Computed values

Task: estimate the vdW-DF2 result for mu-Nb6Co7 [#166] (P = 20 GPa).
Answer: magnetic moment 0.0 μB/atom

Q: What does MACE-MPA-0 (machine-learned potential) give for MgVCo4Ga2 [#123]?
A: The atomic volume is 12 A^3/atom.